Calculations on the reaction C4H11OSi* + H2O → SiMe3(OMe) + OH* at a full inhibitor layer of methoxytrimethylsilane (bound by SiMe3(OMe) → SiC4H11O* + ½ H2; 2.7 per nm²) on bare W(110) (1.48 nm² cell) with r²SCAN+rVV10 (remark: this method missed its lab check on layers' densities and losses; some of the layer's molecules broke further as it was packed) yield a barrier height measured from the adsorbed state of 0.65 eV, an E_TS relative to the separated reactants of 0.15 eV, an energy change of reaction from isolated reactants to adsorbed products of -1.02 eV, an E(separated products) − E(separated reactants) of -0.44 eV and an energy of desorption of the volatile product of 0.58 eV.

Calculations on the reaction OH(surface) + 1/2 Cl2(g) → Cl(surface) + 1/2 O2(g) + 1/2 H2(g) on α-quartz SiO2(0001) with 9.7 geminal silanols per nm², after replacing 0.7 OH per nm² by Cl (1.44 nm² cell) with HSE06//r²SCAN+rVV10 (remark: not checked against measurements) yield a coverage-averaged reaction energy, 0 → this coverage of 2.14 eV.